DFT results

crystal, symmetry, system, theory, remark, result
NiAs-type CoSb, -, "substitutional Ga on the Sb site (Ga(Sb)), 1-in-16 replacement", r2SCAN, -, density of electronic states g(E) within roughly 0.4 eV on either side of the Fermi level 0.680 states/eV per atom
Sr2CuO3, Immm, -, N12, -, density of electronic states g(E) within roughly 0.4 eV on either side of the Fermi level 0.135 states/eV per atom
CaIr2Zr, P4/mmm, "neutral Zr-on-Ir antisite defect (Zr(Ir)), simulation box of 32 atoms", r2SCAN+SOC, -, density of electronic states g(E) within roughly 0.4 eV on either side of the Fermi level 0.468 states/eV per atom
BIr6Sc2, Fm-3m, -, TM, -, density of electronic states g(E) within roughly 0.4 eV on either side of the Fermi level 0.480 states/eV per atom
Heusler GaRu2V, -, -, r2SCAN+SOC, -, density of electronic states g(E) within roughly 0.4 eV on either side of the Fermi level 0.223 states/eV per atom
AsCuGeTe, R3m, -, PBEsol+D3(BJ), -, density of electronic states g(E) within roughly 0.4 eV on either side of the Fermi level 0.302 states/eV per atom
Ti3Si, Cmcm, "As substituting for Si, 1 in 8", OFR2, "doubtful: the cells may differ in a second way, such as a distortion that only some of them made, so their differences needn't come from the stated change", density of electronic states g(E) within roughly 0.4 eV on either side of the Fermi level 1.008 states/eV per atom
Au4HgZn3Zr8, Immm, -, PBEsol, -, "density of electronic states g(E) within roughly 0.4 eV on either side of the Fermi level 0.918 states/eV per atom; E_mix (ref. Zr2AuZn and Zr2AuHg, both I4/mmm) 1.919 meV/atom"
MgNiTi, P4/nmm, "neutral Mg-on-Ni antisite defect (Mg(Ni)), simulation box of 24 atoms", SCAN+rVV10, -, density of electronic states g(E) within roughly 0.4 eV on either side of the Fermi level 0.743 states/eV per atom
Ag3La4Pd, Pmm2, -, HISS, -, density of electronic states g(E) within roughly 0.4 eV on either side of the Fermi level 0.753 states/eV per atom
Au2F8Sb, C2/m, -, rev-vdW-DF2, -, density of electronic states g(E) within roughly 0.4 eV on either side of the Fermi level 0.087 states/eV per atom
Ga4Ir4Sr3, I-42m, "substitutional Sn on the Ga site (Sn(Ga)), 1-in-12 replacement", r2SCAN, -, density of electronic states g(E) within roughly 0.4 eV on either side of the Fermi level 0.522 states/eV per atom
AuPd9Sn2, P4/mmm, -, r2SCAN+D3(BJ)-ATM, -, density of electronic states g(E) within roughly 0.4 eV on either side of the Fermi level 0.720 states/eV per atom
Al2GaZr, P4/mmm, "substitutional Sc on the Zr site (Sc(Zr)), 1-in-8 replacement", MS-B86bl, -, density of electronic states g(E) within roughly 0.4 eV on either side of the Fermi level 0.419 states/eV per atom
Al6CuRu3, Amm2, "neutral vacant Al site (Va(Al)) (site 2 of 6), simulation box of 30 atoms", r2SCAN, -, density of electronic states g(E) within roughly 0.4 eV on either side of the Fermi level 0.335 states/eV per atom
Nb2Si2V, P4/mbm, "neutral vacant Nb site (Va(Nb)), simulation box of 30 atoms", PBEsol, -, density of electronic states g(E) within roughly 0.4 eV on either side of the Fermi level 0.614 states/eV per atom
Ir3Ru2Zn, P4/mmm, -, optB88-vdW, -, density of electronic states g(E) within roughly 0.4 eV on either side of the Fermi level 0.784 states/eV per atom
Ti4MoC5, R-3m, "N substituting for C (site 1 of 3), 1 in 20", r2SCAN, -, density of electronic states g(E) within roughly 0.4 eV on either side of the Fermi level 0.268 states/eV per atom
BPtRh2Sc, P2/m, -, PBEsol, -, density of electronic states g(E) within roughly 0.4 eV on either side of the Fermi level 0.163 states/eV per atom
AgIn2Ga9, P4/mmm, "neutral In vacancy, 24-atom cell", HSE06, -, density of electronic states g(E) within roughly 0.4 eV on either side of the Fermi level 0.355 states/eV per atom
PtSnTe, Pca2_1, -, r2SCAN+SOC, "doubtful: the average over energy may be far from the value at the Fermi level itself, and can even change the other way", density of electronic states g(E) within roughly 0.4 eV on either side of the Fermi level 0.115 states/eV per atom
Mg2ScY3, P4/mmm, "neutral Sc-on-Mg antisite defect (Sc(Mg)), simulation box of 54 atoms", r2SCAN+rVV10, -, density of electronic states g(E) within roughly 0.4 eV on either side of the Fermi level 1.252 states/eV per atom
BaGe2Mg2Zn2, R-3m, "substitutional Sb on the Ge site (Sb(Ge)), 1-in-8 replacement", HSEsol, -, density of electronic states g(E) within roughly 0.4 eV on either side of the Fermi level 0.181 states/eV per atom
A15 GeV3, Pm-3n, -, rev-vdW-DF2, -, density of electronic states g(E) within roughly 0.4 eV on either side of the Fermi level 1.288 states/eV per atom
Mn7N2Pd, P4/mmm, -, r2SCAN, -, density of electronic states g(E) within roughly 0.4 eV on either side of the Fermi level 0.644 states/eV per atom; spin polarization around the Fermi energy -54.99 %; largest single-site spin moment (m_max) 4.019 Bohr magnetons
Ca5Mg, P-62m, "neutral vacant Ca site (Va(Ca)) (next to 10 Ca and 2 Mg), simulation box of 36 atoms", TPSS, -, density of electronic states g(E) within roughly 0.4 eV on either side of the Fermi level 1.133 states/eV per atom
Hf4N8Nb3Ta, Pm, -, r2SCAN+SOC, -, density of electronic states g(E) within roughly 0.4 eV on either side of the Fermi level 0.249 states/eV per atom
1T-TiTe2, P-3m1, -, r2SCAN+D3(BJ)+SOC, -, density of electronic states g(E) within roughly 0.4 eV on either side of the Fermi level 0.484 states/eV per atom
Nb4S5Te, Cm, -, PBEsol, -, "density of electronic states g(E) within roughly 0.4 eV on either side of the Fermi level 0.540 states/eV per atom; E_mix (ref. Nb2Te3 and Nb2S3, both C2/m) 70.78 meV/atom"
C3Si11, Cm, "neutral vacant Si site (Va(Si)) (site 6 of 11), simulation box of 42 atoms", r2SCAN, doubtful: a label or description may not fit the structure that was computed, density of electronic states g(E) within roughly 0.4 eV on either side of the Fermi level 0.127 states/eV per atom
AlAuCu, Ama2, -, r2SCAN+SOC, doubtful, density of electronic states g(E) within roughly 0.4 eV on either side of the Fermi level 0.246 states/eV per atom
AgMo7, P4/mmm, -, r2SCAN, -, density of electronic states g(E) within roughly 0.4 eV on either side of the Fermi level 0.789 states/eV per atom